DFT results

Q: What does r2SCAN0 give for HgSiO3 (P63/m)?
A: The calculated electronic band gap is 5.57 eV.

Q: What does r2SCAN+rVV10 give for Ta₅GaSn₂ (I4/mcm)?
A: The mass density is 14.02 g cm⁻³, the E_hull (compound itself excluded from the hull) is 14 meV per atom, the energy of cohesion is 6.56 eV atom⁻¹ and the electronic DOS g(EF) is 0.56 per eV per atom.

Task: estimate the DFT-r2SCAN result for Al₂SiB₂ (P3m1).
Answer: volume 11.7 A^3/atom

Task: estimate the DFT-r2SCAN result for Ge₅SeS₄ (R3m).
Answer: K0 26 GPa

Q: What does DFT-r2SCAN give for Li₂ThAs₂ (P3̄m1)?
A: The electronic contribution to the dielectric constant is 9.72, the wavenumber of the lowest optical phonon at the Γ point is 121 1/cm and the ω_max(Γ) with LO–TO splitting is 385 1/cm.

Q: What does r2SCAN+rVV10 give for CsCuHfTe₃ (010) (Cmcm)?
A: The WF is 1.31 eV.

Task: estimate the r2SCAN+rVV10 result for LuSbS₃ (Pnma).
Answer: magnetic moment per atom 0.00 μB/atom

Q: What does r2SCAN+rVV10, without spin-orbit coupling, over all directions give for ScInS₂ (R3̄m)?
A: The electron effective mass m* is 0.87 m_0.

Task: estimate the DFT-HSE06 result for TlGaO₂ (Ima2) (carriers: electrons).
Answer: minimum eigenvalue of the electron effective mass tensor at the HSE06 level 0.40 m_0, largest principal electron effective mass (HSE06) 0.58 m_0, m*_DOS,e (HSE06) 0.80 m_0, assured electron density-of-states effective mass (HSE06) 0.80 m_0, HSE06 conduction-band complexity factor 2.1 and assured electron Fermi-surface complexity factor Nv*K* at the HSE06 level 2.1

Q: What does DFT-HSE06 give for Li₃Ba₂NbN₄ (Pnnm)?
A: The calculated smallest direct gap is 2.27 eV, the calculated electronic band gap Eg with SOC included is 2.27 eV, the mass density is 4.18 g cm⁻³ and the E_hull (compound itself excluded from the hull) is 115 meV per atom.

Q: What does r2SCAN+rVV10 give for LiGaGeSe₄ (I4̄)?
A: The K0 is 32 GPa.

Task: estimate the r2SCAN+rVV10 result for RaCd₂Sb₂ (Pnma) (temperature: 300).
Answer: phonon thermal conductivity κph in the direction where it is highest, from the Boltzmann equation with r2SCAN at 300 K 1.16 W/mK, isotope-pure κph at T = 300 K, averaged over directions (BTE, r2SCAN) 0.82 W/mK, τ_4ph⁻¹/τ_tot⁻¹ for heat-carrying modes (r2SCAN-BTE, T = 300 K) 12.1 %, mean free path above which phonons carry half of the heat at 300 K (Boltzmann transport, r²SCAN) 11.5 nm, BTE-calculated LTC along the a axis at 300 K using r2SCAN 0.59 W/mK and lattice contribution to the thermal conductivity along b at 300 K (Boltzmann transport, r2SCAN meta-GGA) 1.16 W/mK

Task: estimate the DFT-r2SCAN result for InGa₃As₄ (P4̄3m).
Answer: mass density 5.36 g cm⁻³, E_hull (compound itself excluded from the hull) 20 meV per atom and energy of cohesion 3.22 eV atom⁻¹

Q: What does DFT-r2SCAN give for CsPt₉CuSiAs₂ (Amm2)?
A: The volume is 18.3 A^3/atom.

Task: estimate the DFT-r2SCAN result for the (210) surface of LiGaGe2N4 (Pc).
Answer: surface energy 1.97 J/m²

Task: estimate the DFT-r2SCAN result for GeAsP (010) (Pbam).
Answer: surface energy 0.06 J/m²